{"formula": "ZnCdSn2Sb4", "sg": "I-4", "xc": "LDA", "shear sound speed (polycrystalline) [km s⁻¹]": 1.993, "Debye characteristic temperature from elastic data [K]": 209.4}
{"formula": "LaSeS", "sg": "Cm", "xc": "MACE-MPA-0+D3(BJ) (machine-learned potential)", "shear sound speed (polycrystalline) [km s⁻¹]": 2.054, "Debye characteristic temperature from elastic data [K]": 228.8}
{"formula": "Y4Co4InGa", "sg": "P4/m", "xc": "PET-OMat-S (machine-learned potential)", "shear sound speed (polycrystalline) [km s⁻¹]": 2.271, "Debye characteristic temperature from elastic data [K]": 282.4}
{"formula": "Ca3MgGe8O20", "sg": "Pm", "xc": "rigid-ion Morse (force field)", "shear sound speed (polycrystalline) [km s⁻¹]": 4.136, "Debye characteristic temperature from elastic data [K]": 619.5}
{"formula": "Ga5Al2N5As2", "sg": "Cm", "xc": "PET-MAD-S 1.6 (machine-learned potential)", "shear sound speed (polycrystalline) [km s⁻¹]": 3.802, "Debye characteristic temperature from elastic data [K]": 526.3}
{"formula": "Rb2K2LiAgAs2", "sg": "P-1", "xc": "MACE-MPA-0 (machine-learned potential)", "shear sound speed (polycrystalline) [km s⁻¹]": 1.600, "Debye characteristic temperature from elastic data [K]": 167.4}
{"formula": "gold", "xc": "r²SCAN", "remark": "doubtful", "shear sound speed (polycrystalline) [km s⁻¹]": 0.991, "Debye characteristic temperature from elastic data [K]": 129.2, "experiment": "transverse speed of sound 1200 m/s (293 K, hard drawn), Debye temperature 164 K (calorimetric, low temperature)"}
{"formula": "Ag21Al2Sn", "sg": "Immm", "xc": "MACE-MPA-0 (machine-learned potential)", "shear sound speed (polycrystalline) [km s⁻¹]": 1.554, "Debye characteristic temperature from elastic data [K]": 199.0}
{"formula": "MnFeCo20Ni2", "sg": "Amm2", "xc": "PET-OMat-S (machine-learned potential)", "shear sound speed (polycrystalline) [km s⁻¹]": 3.202, "Debye characteristic temperature from elastic data [K]": 474.0}
{"formula": "Sr2Pt8Sb5P7", "sg": "P1", "xc": "PET-OMat-S (machine-learned potential)", "shear sound speed (polycrystalline) [km s⁻¹]": 2.271, "Debye characteristic temperature from elastic data [K]": 276.0}
{"formula": "Co5Cu3Al2", "sg": "Pm", "xc": "EAM (force field)", "shear sound speed (polycrystalline) [km s⁻¹]": 2.375, "Debye characteristic temperature from elastic data [K]": 343.8}
{"formula": "Fe6In2Sn3Pb", "sg": "Imm2", "xc": "PET-OMat-S (machine-learned potential)", "remark": "not the ground state", "shear sound speed (polycrystalline) [km s⁻¹]": 2.431, "Debye characteristic temperature from elastic data [K]": 304.4}
{"formula": "ScAg3Zn8", "sg": "P3m1", "xc": "PET-OMat-S (machine-learned potential)", "shear sound speed (polycrystalline) [km s⁻¹]": 1.934, "Debye characteristic temperature from elastic data [K]": 256.1}
{"formula": "Rb2K2ZnP2", "sg": "R3m", "xc": "PET-MAD-S 1.6 (machine-learned potential)", "shear sound speed (polycrystalline) [km s⁻¹]": 1.808, "Debye characteristic temperature from elastic data [K]": 181.9}
{"formula": "CaMgNi3O8", "sg": "Cm", "xc": "SevenNet-0 (machine-learned potential)", "shear sound speed (polycrystalline) [km s⁻¹]": 2.845, "Debye characteristic temperature from elastic data [K]": 430.0}
{"formula": "Fe6Al3InSi6", "sg": "P1", "xc": "SevenNet-0 (machine-learned potential)", "shear sound speed (polycrystalline) [km s⁻¹]": 2.723, "Debye characteristic temperature from elastic data [K]": 392.3}